DFT results

According to PBE0-D3(BJ)//ωB97X-D3(BJ), the electron-induced loss of a singly charged chlorine cation from gas-phase PClBr2 leaving neutral PBr2 and 2 free electrons (remark: not checked against measurements) has a 0 K thermochemical limit for the reaction of 16.16 eV.
At the B3LYP-D4/C-PCM level, the second transition state in the aqueous cleavage of the Si-N bond of Si(OSiH3)3-NHSiH3 (a cluster model of silicon oxynitride) by water (3 further explicit waters, in pure water, associative path; at this point: H transfer) shows a d(Si–N) for the bond to the leaving group of 1.723 Å and a modulus of the imaginary frequency ωi of 353 cm-1.
At the ωB97M-V//ωB97X-D3(BJ) level, gaseous CH2FCF3 (name: 1,1,1,2-tetrafluoroethane) shows a contribution of fluorine 2p atomic orbitals to the molecular orbital that loses an electron on vertical ionization of 62 %, a contribution of carbon 2p atomic orbitals to the molecular orbital that loses an electron on vertical ionization of 25 %, a contribution of hydrogen 1s atomic orbitals to the molecular orbital that loses an electron on vertical ionization of 7 % and an RMS radius of the orbital vacated by vertical ionization of 1.6 Å.
At the RPBE ΔSCF on r2SCAN+rVV10 geometries level, a C atom (bonded to H and 2 C, and to Mo of the surface; C-C 1.43 to 1.45 Å, C-surface Mo 2.58 Å; one of 2 alike) of intact adsorbed benzotriazole on bare Mo(110) slab (coverage 0.89 per nm²) (remark: not checked against measurements) shows a core-level C 1s binding-energy shift (relative to C bonded to H and 2 C in gaseous benzotriazole, 1.38 and 1.41 Å from its heavy neighbours, after adding the adsorbate-free surface's work function) of -1.43 eV.
At the r2SCAN with HSE06 band edges level, a B_i center in Al3YN4 (space group Cm) (an ordered alloy) (remark: a charge may not be stable; a lower state may be missing) shows a lowest stable charge state of -2 e.
According to PBE0-D3(BJ)//ωB97X-D3(BJ), the electron-induced loss of a singly charged oxygen cation from gas-phase PtO(OH)2 leaving neutral Pt(OH)2 and 2 free electrons (remark: not checked against measurements; a ground state's spin is unsure) has a 0 K thermochemical limit for the reaction of 16.83 eV.
At the B2GP-PLYP-D3(BJ)//ωB97X-D3(BJ) level, e + MoBr → Mo+ + Br- + e (ion-pair production, gas phase) (remark: not checked against measurements) shows a 0 K thermochemical limit for the reaction of 7.05 eV.
According to rev-vdW-DF2, the reaction 3 Ir(C2H4)2Cp(g) + 10 SiH3Cl(g) → Ir3Si5(s) + 3 CpH(g) + 5 SiCl2(g) + 6 C2H4(g) + 27/2 H2(g) (remark: this method missed its lab check, putting depositions too far uphill) has a reaction energy (electronic) of 0.51 eV, a Gibbs reaction energy at 200 °C, all gases at 1 bar each of -9.27 eV, a Gibbs reaction energy at 300 °C, all gases at 1 bar each of -11.13 eV and a Gibbs reaction energy at 400 °C, all gases at 1 bar each of -12.99 eV.